Calculated properties

1. LaAlPAs (No. 115): r2SCAN formation enthalpy -0.78 eV atom⁻¹
2. ordered Cd0.2Hg0.8S0.4Se0.6 (No. 44): PET-MAD-S 1.6 (machine-learned potential) GH 13.09 GPa, isotropic Young's modulus in the Voigt–Reuss–Hill (VRH) scheme 36.08 GPa, isotropic Poisson ratio (VRH) 0.378, longitudinal sound speed in the polycrystalline material 3.048 km/s, transverse sound velocity vt of the polycrystalline aggregate 1.350 km/s, θD from elastic constants 149.2 K
3. AgCuHgSnS4 (I-4): PBEsol formation enthalpy -0.30 eV atom⁻¹
4. Br2ICl (No. 12): r2SCAN+D3(BJ) mean electronic dielectric constant ε∞ 6.258, static refractive index n(0) averaged over directions 2.502
5. ordered CaPd2Si0.5Ge0.5Bi (No. 38): PBEsol formation enthalpy -0.62 eV atom⁻¹
6. Sc2Zn3Al (No. 8): r2SCAN+SOC calculated energy band gap 0.00 eV
7. ordered BCl1.5I1.5 (No. 174), at 1.5 GPa: LDA frequency of the lowest Γ-point optical mode (negative values denote imaginary frequencies) 44.93 cm^-1
8. YCuP2 (No. 119): r2SCAN formation enthalpy -0.93 eV atom⁻¹
9. Ta2VCo (No. 71): PBEsol density of states within about 0.4 eV of the Fermi energy 0.965 states/eV per atom, near-EF spin polarization 8.19 %, highest Gamma-point phonon wavenumber of the calculated cell 281.2 cm^-1, largest atomic spin magnetic moment 0.416 Bohr magnetons
10. NaNbTe2 (No. 187): PET-OMat-S (machine-learned potential) bulk modulus B0 46 GPa
11. ScAuO2 (No. 166), biaxially strained by +3% in the (0001) plane, cell otherwise fixed: PBEsol energy relative to the unstrained structure 19.70 meV per atom, average in-plane normal stress (+ tensile, − compressive) 7.505 GPa
12. Pd2CuZn5 (No. 139): r2SCAN density 9.220 g/cc, avg. NN distance rNN 2.656 Å, lattice constant a 5.456 Å, lattice constant c 7.300 Å, mean distance d_avg of the 12 nearest atoms from the Pd site 2.680 Å
13. Li2CdI4 (No. 65): MACE-MPA-0 (machine-learned potential) formation enthalpy -1.07 eV atom⁻¹
14. A15 trivanadium silicide, -0.8% axial strain in the [111] direction: MACE-MPA-0 (machine-learned potential) energy relative to the unstrained structure 0.497 meV per atom, axial stress under uniaxial loading (tensile positive) -1.581 GPa
15. YScPd2 (Fm-3m): r2SCAN (remark: doubtful: two programs disagree under PBEsol) electron-phonon mass enhancement parameter λ 0.401
16. CuAl3 (No. 129), in the unit cell of AgAl3: r2SCAN avg. NN distance rNN 2.716 Å, mean distance d_avg of the 12 nearest atoms from the Cu site 2.737 Å